Crystal, System, Functional, Remark, ΔE_ads before reaction (negative if bound) [eV], E(separated products) − E(separated reactants) [eV], "Reaction energy from separated reactants to adsorbed products, before desorption [eV]", Energy cost of desorbing the gaseous product from the surface [eV]
"Si(100)-(2×1), with one H on each dimer atom", "reaction Si-H* + Si(nPr)(OMe)3 → Si-Si(nPr)(OMe)2* + MeOH (ligand exchange on a hydrogen-ended surface), 1.18 nm² cell", r²SCAN+rVV10, not checked against measurements, -0.48, 0.62, 0.30, 0.32